Compound & Symmetry & System & Method & Work function Φ [eV] \\
\hline
HfTa2Ge2 & P4/mbm & (100) surface, 10.4 Å film & vdW-DF3-opt2 & 4.63 \\
tetragonal MgHfNi$_2$Bi$_2$ & I-42d, No. 122 & (1 1 0) surface plane, film thickness 8.7 Å & optB88-vdW & 3.84 \\
IrRh2Pt & R-3m & (11-20) surface, 12.2 Å film & mBEEF & 4.90 \\
TiNbAu & P4/nmm & (001) surface, 9.2 Å film & rMS-RPBEl & 4.43 \\
monoclinic Pt$_8$PdCu$_2$ & C2/m, No. 12 & (0 0 1) surface plane, film thickness 11.8 Å & vdW-DF-cx & 5.19 \\
hexagonal RhPdAs & P-62m, No. 189 & (10-10) surface plane, film thickness 22.3 Å & r2SCAN+D3(BJ) & 4.67 \\
cubic RuCuZn$_2$ & Fm-3m, No. 225 & (1 1 0) surface plane, film thickness 4.2 Å & rev-vdW-DF2 & 4.54 \\
monoclinic CaMg$_5$Sn$_6$ & C2/m, No. 12 & (0 1 0) surface plane, film thickness 21.5 Å & optPBE-vdW & 3.96 \\
rhombohedral Zr$_2$TaSe$_6$ & R-3, No. 148 & sheet, number of layers: 2 & vdW-DF2 & 5.37 \\
orthorhombic Zr$_2$Co$_2$Sn & Cmmm, No. 65 & (1 1 0) surface plane, film thickness 3.7 Å & GGA-PBEsol & 3.44 \\
trigonal CoPtCu$_4$ & P-3m1, No. 164 & (11-20) surface plane, film thickness 7.8 Å & r2SCAN+rVV10 & 4.60 \\
tetragonal BaAuNiSn$_2$ & P4/nmm, No. 129 & (1 0 0) surface plane, film thickness 9.4 Å & HISS+SOC & 3.78 \\
ordered Hf$_{0.5}$Ti$_{0.5}$PtSe$_4$ & - & niobium atom occupying a platinum lattice site (site 1 of 2) in a sheet, sublattice concentration 1/4 & LDA & 5.19 \\
FeCo8Ni3 & P-31m & (10-10) surface, 3.7 Å film & GGA-PBEsol & 4.60 \\
monoclinic Ti$_2$VSe$_6$ & C2/m, No. 12 & sheet, number of layers: 2 & optB88-vdW & 5.73 \\
hexagonal Ti$_2$VC & P6$_3$/mmc, No. 194 & (11-20) surface plane, film thickness 7.3 Å & GGA-PBEsol & 3.39 \\